{"formula": "silicon (amorphous, hydrogenated, 10 at.% H, cell formula H12Si108)", "case": "one Kr atom, most favorable site in one cell, center to nearest glass atom 2.16 Å before insertion, shortest contact after insertion 2.54 Å for Kr–H, no thermal motion", "xc": "r2SCAN+rVV10", "remark": "a learned potential made the glass", "Bader charge of Kr [e]": -0.03, "largest displacement of an atom of the glass [Å]": 0.38, "strain energy of the glass [eV]": 0.16}